First-principles data

r²SCAN+rVV10 predicts that P42/nmc tetragonal ZrO2, Gd on 12.5% of cation sites, compensating O vacancies on 3.12% of O sites (ε_xx = ε_yy = -2% referred to the polar phase's (111) plane, this phase's own lowest-energy orientation, one SQS realization, Zr28Gd4O62) (remark: the tetragonal cell is distorted, and is tetragonal only on average) has a mean Born charge of gadolinium of 4.06 e, a mean Born charge of zirconium of 5.39 e and a mean Born charge of oxygen of -2.70 e.

r²SCAN+rVV10 predicts that Gd-doped m-HfO2 (P21/c), 6.25 cat% Gd, with 1.56% compensating O vacancies (ε_xx = ε_yy = -2% referred to the polar phase's (001) plane, this phase's own lowest-energy orientation, one SQS realization, Hf30Gd2O63) has a mean Born charge of gadolinium of 3.94 e, a mean Born charge of hafnium of 5.12 e and a mean Born charge of oxygen of -2.56 e.

r²SCAN+rVV10 gives monoclinic (P21/c) ZrO2 with Gd on 6.25% of the cation sites and compensating vacancies on 1.56% of the O sites (clamped to the polar phase's (111) plane at +2% biaxial strain, in its own lowest orientation, one quasi-random Zr30Gd2O63 cell) a mean Born charge of gadolinium of 3.98 e, a mean Born charge of zirconium of 5.29 e and a mean Born charge of oxygen of -2.64 e.